DFT results

Sn2SeS (space group Pmc2_1, no. 26) was studied in HSE, where its calculated energy band gap equals 0.87 eV.

Within HSE, Li2Mo2O7 (space group P-1, no. 2) is found to have a calculated energy band gap of 4.03 eV.